Simulation summary

r2SCAN+U predicts that CuZn4(TeO3)4Cl2 in P-1 has an abs(m_spin) on Cu (SOC) of 0.70 μB and a total spin magnetic moment with spin-orbit coupling of 1.00 μB per formula unit. r2SCAN gives ScZrTi₂Sb₂ in I4mm, No. 107 an abs(m_spin) on Ti (SOC) of 0.77 μB. r2SCAN+U gives Tl₃Zn₂MnF₉ in P-3m1, No. 164 an abs(m_spin) on Mn (SOC) of 4.28 μB. r2SCAN gives Ca₄RuSn in C2/c, No. 15 an abs(m_spin) on Ru (SOC) of 0.80 μB and a total spin magnetic moment with spin-orbit coupling of 0.62 μB per formula unit. r2SCAN gives ZrTiSb in I4/mmm, No. 139 an abs(m_spin) on Ti (SOC) of 0.53 μB. r2SCAN gives Ni3Pt in I4/mmm an abs(m_spin) on Ni (SOC) of 0.86 μB, an abs(m_spin) on Pt (SOC) of 0.34 μB and a total spin magnetic moment with spin-orbit coupling of 2.69 μB per formula unit. r2SCAN+U predicts that RbNaPuF₆ in P-31c, No. 163 has an abs(m_spin) on Pu (SOC) of 3.36 μB and a total spin magnetic moment with spin-orbit coupling of 3.86 μB per formula unit. r2SCAN+rVV10 gives TlBeMnTe₃ in Cmcm, No. 63 an abs(m_spin) on Mn (SOC) of 4.13 μB and a total spin magnetic moment with spin-orbit coupling of 4.08 μB per formula unit. r2SCAN+U+rVV10 predicts that RbMnSn₂Cl₈ in P-1, No. 2 has an abs(m_spin) on Mn (SOC) of 3.77 μB and a total spin magnetic moment with spin-orbit coupling of 4.00 μB per formula unit. r2SCAN predicts that NpZr3N6 in R-3 has an abs(m_spin) on Np (SOC) of 0.99 μB. r2SCAN+U predicts that FeSb₃(PO₄)₆ in R3, No. 146 has an abs(m_spin) on Fe (SOC) of 4.10 μB and a total spin magnetic moment with spin-orbit coupling of 5.00 μB per formula unit. r2SCAN+U predicts that Rb₂InNpCl₆ in P2₁/c, No. 14 has an abs(m_spin) on Np (SOC) of 3.57 μB and a total spin magnetic moment with spin-orbit coupling of 3.88 μB per formula unit. r2SCAN+rVV10 gives MnPtS₄ in C2/m, No. 12 an abs(m_spin) on Mn (SOC) of 3.03 μB. r2SCAN gives NiPt₆Cu₂ in Fmmm, No. 69 an abs(m_spin) on Ni (SOC) of 1.05 μB. r2SCAN gives VW₂Mn₅B₂ in P4/mbm, No. 127 an abs(m_spin) on V (SOC) of 0.77 μB, an abs(m_spin) on W (SOC) of 0.23 μB and a total spin magnetic moment with spin-orbit coupling of 2.79 μB per formula unit. r2SCAN predicts that Li₂Cu₂TeO₆ in C2/m, No. 12 has an abs(m_spin) on Cu (SOC) of 0.65 μB. r2SCAN gives TiFe2Pt8 in C2/m an abs(m_spin) on Ti (SOC) of 0.19 μB, an abs(m_spin) on Fe (SOC) of 3.41 μB and a total spin magnetic moment with spin-orbit coupling of 7.77 μB per formula unit. r2SCAN+U gives HfV₂MoO₆ in R3, No. 146 an abs(m_spin) on Mo (SOC) of 1.72 μB. r2SCAN predicts that FePt₆Cu₂ in P4₂/mnm, No. 136 has an abs(m_spin) on Fe (SOC) of 3.49 μB, an abs(m_spin) on Pt (SOC) of 0.20 μB and a total spin magnetic moment with spin-orbit coupling of 4.66 μB per formula unit. r2SCAN+U predicts that Hg2VF8 in C2/m has an abs(m_spin) on V (SOC) of 0.76 μB. r2SCAN predicts that Sr₃Ir₇Zn₂ in R-3m, No. 166 has an abs(m_spin) on Ir (SOC) of 0.00 μB and a total spin magnetic moment with spin-orbit coupling of 0.00 μB per formula unit. r2SCAN predicts that NiRuIr₆ in P4/mmm, No. 123 has an abs(m_spin) on Ni (SOC) of 0.54 μB. r2SCAN predicts that RaCe₂EuO₆ in Pmc2₁, No. 26 has an abs(m_spin) on Ce (SOC) of 0.16 μB, an abs(m_spin) on Eu (SOC) of 6.46 μB and a total spin magnetic moment with spin-orbit coupling of 6.95 μB per formula unit. r2SCAN+rVV10 gives Na7USe6 in R3 an abs(m_spin) on U (SOC) of 1.21 μB.